Computed values

At the r²SCAN level, Li8OBr3Cl3 in R-3m, no. 166 shows an oxygen 2p occupation number per atom of 5.6, an occupied O 2p band center relative to the valence band maximum of -0.74 eV, a bromine 4p occupation number per atom of 5.7, an occupied Br 4p band center relative to the valence band maximum of -1.46 eV, a chlorine 3p occupation number per atom of 5.8 and an occupied Cl 3p band center relative to the valence band maximum of -2.19 eV. According to r²SCAN, Mg3Rh4Sn4 in Immm, no. 71 has a rhodium 4d occupation number per atom of 8.7, a rhodium 4d band centre (filled states only, Fermi level at zero) of -2.43 eV, a tin 5s occupation number per atom of 1.4, a tin 5s band centre (filled states only, Fermi level at zero) of -7.67 eV, a tin 5p occupation number per atom of 2.7 and a tin 5p band centre (filled states only, Fermi level at zero) of -3.63 eV. According to r²SCAN, ZnMnSnS4 in Imma, no. 74 has a tin 5p occupation number per atom of 2.0, a sulfur 3p occupation number per atom of 4.9 and a sulfur 3p band centre (filled states only, Fermi level at zero) of -3.50 eV. At the r²SCAN level, Fe4Pd7Pt in P-1, no. 2 shows an iron 3d occupation number per atom of 6.4, an iron 3d band centre (filled states only, Fermi level at zero) of -3.59 eV, a palladium 4d occupation number per atom of 9.3, a palladium 4d band centre (filled states only, Fermi level at zero) of -3.23 eV, a platinum 5d occupation number per atom of 9.1 and a platinum 5d band centre (filled states only, Fermi level at zero) of -3.25 eV. At the r²SCAN level, NaGd2RuO6 in P21/c, no. 14 shows a gadolinium 5d occupation number per atom of 1.2, an occupied Gd 5d band center relative to the valence band maximum of -3.13 eV, a gadolinium 4f occupation number per atom of 7.1, an occupied Gd 4f band center relative to the valence band maximum of -3.00 eV, a ruthenium 4d occupation number per atom of 5.5 and an occupied Ru 4d band center relative to the valence band maximum of -4.16 eV. According to r²SCAN, MnPdRhSe4 in Cm, no. 8 has a selenium 4p occupation number per atom of 4.5 and a selenium 4p band centre (filled states only, Fermi level at zero) of -3.92 eV. According to r2SCAN+rVV10, LaBiS3 in P21/m, no. 11 has a lanthanum 5d occupation number per atom of 1.7, a lanthanum 4f occupation number per atom of 0.2, an occupied La 4f band center relative to the valence band maximum of -1.55 eV, a bismuth 6s occupation number per atom of 2.0, an occupied Bi 6s band center relative to the valence band maximum of -10.03 eV and a bismuth 6p occupation number per atom of 2.1. According to r²SCAN, Gd5Si3C in P63/mcm, no. 193 has a gadolinium 5d occupation number per atom of 2.0, a gadolinium 4f occupation number per atom of 7.0, a gadolinium 4f band centre (filled states only, Fermi level at zero) of -4.77 eV, a silicon 3p occupation number per atom of 3.1, a silicon 3p band centre (filled states only, Fermi level at zero) of -1.57 eV and a carbon 2p occupation number per atom of 3.2. At the r²SCAN level, TlHP2O6 in P-1, no. 2 shows a phosphorus 3p occupation number per atom of 1.2, an occupied P 3p band center relative to the valence band maximum of -6.22 eV, an oxygen 2p occupation number per atom of 5.0 and an occupied O 2p band center relative to the valence band maximum of -3.46 eV. According to r²SCAN, Sc12Co6Sn in Im-3, no. 204 has a tin 5p occupation number per atom of 3.6 and a tin 5p band centre (filled states only, Fermi level at zero) of -2.40 eV. According to r2SCAN+U, NiSe2O5 in C2/c, no. 15 has a nickel 3d occupation number per atom of 8.2, an occupied Ni 3d band center relative to the valence band maximum of -2.58 eV, a selenium 4p occupation number per atom of 2.0, an occupied Se 4p band center relative to the valence band maximum of -5.07 eV, an oxygen 2p occupation number per atom of 4.8 and an occupied O 2p band center relative to the valence band maximum of -3.11 eV. At the r²SCAN level, Y2PdIn3 in Pmm2, no. 25 shows an yttrium 4d occupation number per atom of 2.0, an yttrium 4d band centre (filled states only, Fermi level at zero) of -2.15 eV, a palladium 4d occupation number per atom of 9.3, a palladium 4d band centre (filled states only, Fermi level at zero) of -3.04 eV, an indium 5s occupation number per atom of 1.1 and an indium 5s band centre (filled states only, Fermi level at zero) of -6.12 eV. According to r2SCAN+rVV10, Ba8Sb4H2O in I4/mmm, no. 139 has an oxygen 2p occupation number per atom of 5.3, an occupied O 2p band center relative to the valence band maximum of -2.77 eV, a hydrogen 1s occupation number per atom of 1.6 and an occupied H 1s band center relative to the valence band maximum of -3.34 eV. At the r²SCAN level, Ti3Pd4As4 in Pm shows a titanium 3d occupation number per atom of 2.9, a titanium 3d band centre (filled states only, Fermi level at zero) of -2.22 eV, a palladium 4d occupation number per atom of 9.2, a palladium 4d band centre (filled states only, Fermi level at zero) of -3.79 eV, an arsenic 4s occupation number per atom of 1.6 and an arsenic 4s band centre (filled states only, Fermi level at zero) of -12.07 eV. At the r²SCAN level, Np2Rh3Pt3 in Pmmm, no. 47 shows a neptunium 6d occupation number per atom of 2.8, a neptunium 6d band centre (filled states only, Fermi level at zero) of -3.48 eV, a neptunium 5f occupation number per atom of 3.9, a neptunium 5f band centre (filled states only, Fermi level at zero) of -1.25 eV, a rhodium 4d occupation number per atom of 8.2 and a rhodium 4d band centre (filled states only, Fermi level at zero) of -2.38 eV. At the r2SCAN+rVV10 level, Sb8S3 in R-3m, no. 166 shows an antimony 5s occupation number per atom of 1.8, an antimony 5s band centre (filled states only, Fermi level at zero) of -9.28 eV, an antimony 5p occupation number per atom of 3.0, an antimony 5p band centre (filled states only, Fermi level at zero) of -3.69 eV, a sulfur 3p occupation number per atom of 4.6 and a sulfur 3p band centre (filled states only, Fermi level at zero) of -3.91 eV. According to r2SCAN+rVV10, Cs2PaNpSe4 in P2/m, no. 10 has a cesium 5p occupation number per atom of 6.0, a cesium 5p band centre (filled states only, Fermi level at zero) of -10.35 eV, a protactinium 6d occupation number per atom of 2.4, a protactinium 5f occupation number per atom of 1.8, a protactinium 5f band centre (filled states only, Fermi level at zero) of -1.04 eV and a neptunium 6d occupation number per atom of 2.0. According to r²SCAN, Mg2Pt3Zn4 in C2/m has a platinum 5d occupation number per atom of 9.4, a platinum 5d band centre (filled states only, Fermi level at zero) of -3.42 eV, a zinc 3d occupation number per atom of 10 and a zinc 3d band centre (filled states only, Fermi level at zero) of -7.58 eV. At the r2SCAN+U level, NiAsO3 in P1, no. 1 shows a nickel 3d occupation number per atom of 8.2, an occupied Ni 3d band center relative to the valence band maximum of -2.91 eV, an arsenic 4s occupation number per atom of 0.9, an occupied As 4s band center relative to the valence band maximum of -8.12 eV, an arsenic 4p occupation number per atom of 1.5 and an occupied As 4p band center relative to the valence band maximum of -4.87 eV. According to r2SCAN+rVV10, Ag2InSe3 in Cc, no. 9 has a silver 4d occupation number per atom of 9.7, a silver 4d band centre (filled states only, Fermi level at zero) of -3.62 eV, an indium 5s occupation number per atom of 1.0, an indium 5s band centre (filled states only, Fermi level at zero) of -6.16 eV, an indium 5p occupation number per atom of 1.6 and a selenium 4p occupation number per atom of 4.7. At the r²SCAN level, AlZr4N3 in P63/mmc, no. 194 shows an aluminum 3p occupation number per atom of 2.2, an aluminum 3p band centre (filled states only, Fermi level at zero) of -2.51 eV, a zirconium 4d occupation number per atom of 2.6, a zirconium 4d band centre (filled states only, Fermi level at zero) of -3.50 eV, a nitrogen 2p occupation number per atom of 4.1 and a nitrogen 2p band centre (filled states only, Fermi level at zero) of -5.45 eV. At the r²SCAN level, LaIrPdSb2 in P4/nmm shows a palladium 4d occupation number per atom of 9.4, a palladium 4d band centre (filled states only, Fermi level at zero) of -3.13 eV, an antimony 5s occupation number per atom of 1.5, an antimony 5s band centre (filled states only, Fermi level at zero) of -10.19 eV, an antimony 5p occupation number per atom of 3.3 and an antimony 5p band centre (filled states only, Fermi level at zero) of -3.84 eV. According to r²SCAN, La3NiGaS7 in P63, no. 173 has a lanthanum 5d occupation number per atom of 1.7, a lanthanum 4f occupation number per atom of 0.2, an occupied La 4f band center relative to the valence band maximum of -1.53 eV, a nickel 3d occupation number per atom of 8.5, an occupied Ni 3d band center relative to the valence band maximum of -2.14 eV and a gallium 4s occupation number per atom of 0.9. According to r2SCAN+rVV10, C16H14Cl2Mo2N6O5 in P-1, no. 2 has a molybdenum 4d occupation number per atom of 3.5, an occupied Mo 4d band center relative to the valence band maximum of -4.24 eV, a carbon 2p occupation number per atom of 2.8, an occupied C 2p band center relative to the valence band maximum of -4.71 eV, an oxygen 2p occupation number per atom of 4.6 and an occupied O 2p band center relative to the valence band maximum of -2.78 eV. According to r²SCAN, Ti2FeNiRh2Al2 in P-4m2, no. 115 has a rhodium 4d occupation number per atom of 8.4, a rhodium 4d band centre (filled states only, Fermi level at zero) of -3.58 eV, an aluminum 3p occupation number per atom of 2.5 and an aluminum 3p band centre (filled states only, Fermi level at zero) of -3.65 eV. At the r²SCAN level, YSbF8 in P21/m, no. 11 shows a fluorine 2p occupation number per atom of 5.6 and an occupied F 2p band center relative to the valence band maximum of -2.25 eV. According to r²SCAN, RhPdZnSn in F-43m, no. 216 has a tin 5s occupation number per atom of 1.3, a tin 5s band centre (filled states only, Fermi level at zero) of -8.86 eV, a tin 5p occupation number per atom of 2.9 and a tin 5p band centre (filled states only, Fermi level at zero) of -4.37 eV. According to r²SCAN, TlAs4F13 in I-4 has an arsenic 4p occupation number per atom of 1.3, an occupied As 4p band center relative to the valence band maximum of -3.71 eV, a fluorine 2p occupation number per atom of 5.5 and an occupied F 2p band center relative to the valence band maximum of -3.20 eV. At the r²SCAN level, Zr4SbAs2P in P-6m2, no. 187 shows an arsenic 4s occupation number per atom of 1.5, an arsenic 4s band centre (filled states only, Fermi level at zero) of -12.07 eV, an arsenic 4p occupation number per atom of 3.7, an arsenic 4p band centre (filled states only, Fermi level at zero) of -4.12 eV, a phosphorus 3p occupation number per atom of 3.9 and a phosphorus 3p band centre (filled states only, Fermi level at zero) of -3.51 eV. According to r2SCAN+rVV10, C15H18O2 in P-1, no. 2 has a carbon 2p occupation number per atom of 2.9, an occupied C 2p band center relative to the valence band maximum of -4.48 eV, a hydrogen 1s occupation number per atom of 0.7, an occupied H 1s band center relative to the valence band maximum of -5.19 eV, an oxygen 2p occupation number per atom of 4.7 and an occupied O 2p band center relative to the valence band maximum of -4.44 eV. According to r²SCAN, Eu5Cr2O12 in C2/m, no. 12 has a europium 5d occupation number per atom of 1.1, a europium 5d band centre (filled states only, Fermi level at zero) of -3.24 eV, a europium 4f occupation number per atom of 6.2, a europium 4f band centre (filled states only, Fermi level at zero) of -1.10 eV, a chromium 3d occupation number per atom of 3.9 and a chromium 3d band centre (filled states only, Fermi level at zero) of -3.73 eV. According to r²SCAN, CoRuAl2 in Fm-3m, no. 225 has a cobalt 3d occupation number per atom of 8.0, a cobalt 3d band centre (filled states only, Fermi level at zero) of -1.47 eV, a ruthenium 4d occupation number per atom of 7.7, a ruthenium 4d band centre (filled states only, Fermi level at zero) of -2.40 eV, an aluminum 3p occupation number per atom of 2.1 and an aluminum 3p band centre (filled states only, Fermi level at zero) of -3.94 eV.